First-principles data

| Crystal | Symmetry | Case | Theory | Remark | Result |
|---|---|---|---|---|---|
| the reaction HCOOH* → COOH* + H* on Ru(10-15) precovered with 1.8 acac per nm² | - | 1.69 nm² cell, acac: acetylacetonate | harmonic transition-state theory on optB88-vdW//rev-vdW-DF2 | the same calculation in rev-vdW-DF2 missed its lab check on clean surfaces' barriers; any barrier to entering the layer is left out; the saddle is mainly another motion than the bond's breaking | base-10 logarithm of the reaction probability per incident gas molecule at 300 °C, if not blocked by the layer 0.0 |
| quartz (silica) | P3221 | nearest-neighbor B_Si–Zr_Si pair, charge 0, spin 1/2, about C1 symmetry, nucleus: O with 1 B at 1.48 Å and 1 Zr at 2.06 Å, with the most spin | hybrid DFT (HSE06) | - | ¹⁷O Fermi contact term -53.4 MHz; A_dip(¹⁷O) (A∥ = A_iso + 2A_dip) -94.9 MHz; ¹⁷O quadrupole coupling constant -9.80 MHz; electric field gradient asymmetry parameter 0.53; spin density integrated over the atom's Voronoi cell 0.605 electrons; s-orbital spin population in the atom's PAW sphere 0.011 electrons |